Calculations on one impact of a neutral 25 eV Ar atom on Si(100)-(2×1), with one H on each dimer atom, after adding 5.1 HF per nm² (incident along the normal, aimed at a point 0.1 Å from the highest Si atom, on a line that passes 1.17 Å from H 1.0 Å above the top and 1.29 Å from H 0.5 Å above the top, slab at 0 K, depths below the host's highest atom, negative above it) with r²SCAN molecular dynamics (remark: one trajectory, not a mean) yield an instantaneous slab kinetic energy (t = 60.7 fs) of 15.89 eV, an instantaneous slab kinetic energy (t = 100.8 fs) of 6.92 eV, an instantaneous slab kinetic energy (t = 181.4 fs) of 9.50 eV, an instantaneous slab kinetic energy (t = 262.3 fs) of 8.49 eV, an instantaneous slab kinetic energy (t = 302.6 fs) of 9.76 eV and an instantaneous slab kinetic energy (t = 384 fs) of 6.86 eV.
With r²SCAN molecular dynamics, we obtain for one impact of a neutral 50 eV Ar atom on silanol-bearing (4.9 single SiOH per nm²) α-cristobalite SiO2(101) given 2.5 HF per nm² (incident along the normal, on a line that passes 1.30 Å from O 1.1 Å below the top and 0.26 Å from Si 2.1 Å below the top, slab at 0 K, depths below the host's highest atom, negative above it) (remark: one trajectory, not a mean) an instantaneous slab kinetic energy (t = 0.8 fs) of 0.00 eV, an instantaneous slab kinetic energy (t = 5 fs) of 0.00 eV, an instantaneous slab kinetic energy (t = 9.2 fs) of 0.00 eV, an instantaneous slab kinetic energy (t = 13.4 fs) of 0.02 eV, an instantaneous slab kinetic energy (t = 17.6 fs) of 0.07 eV and an instantaneous slab kinetic energy (t = 21.8 fs) of 0.32 eV.